Simulation summary

- Ti₃Ru₄Ni₂Al₃ [P3m1, #156]: OFR2 (remark: doubtful: it includes the strain energy of another functional's geometry) energy difference ΔE with respect to the P3̄m1 arrangement having 67% dissimilar-atom pairs 4.866 meV/atom